Calculated properties

[DFT (r2SCAN)] CoSi2 (space group Fm-3m), fluorite-type structure, under a constant hydrostatic tension of 2 GPa, in tension along [111], other stresses relaxed, stress and strain counted from the hydrostatic state (remark: the structure may change to another form before the highest stress): true tensile stress σ at ε = 9.4% = 12.5 GPa, true tensile stress σ at ε = 10% = 12.5 GPa, true tensile stress σ at ε = 12.5% = 16.7 GPa, true tensile stress σ at ε = 15% = 21.1 GPa, true tensile stress σ at ε = 17.5% = 25.1 GPa, true tensile stress σ at ε = 20% = 28.4 GPa
[RPBE] Ni (space group Fm3̄m), under [110] uniaxial tensile stress: true tensile stress σ at ε = 10% = 9.02 GPa, true tensile stress σ at ε = 12.5% = 7.67 GPa
[RPBE] Rh (space group Fm3̄m), one-dimensional strain normal to (111), laterally clamped (remark: past the first instability in r2SCAN): true tensile stress σ at ε = 12% = 31.9 GPa, true tensile stress σ at ε = 15% = 34.3 GPa, true tensile stress σ at ε = 18% = 35.3 GPa, true tensile stress σ at ε = 21% = 35.5 GPa, true tensile stress σ at ε = 24% = 34.9 GPa, true tensile stress σ at ε = 27% = 33.8 GPa
[DFT (r2SCAN)] Mo (space group Im3̄m), relaxed [100] tensile loading at a fixed hydrostatic pressure of −2 GPa, stress and strain measured from equilibrium at that pressure: true tensile stress σ at ε = 1% = 3.88 GPa, true tensile stress σ at ε = 2.5% = 9.39 GPa, true tensile stress σ at ε = 5% = 17.6 GPa, true tensile stress σ at ε = 7.5% = 24.2 GPa, true tensile stress σ at ε = 10% = 28.7 GPa, true tensile stress σ at ε = 12.5% = 31.0 GPa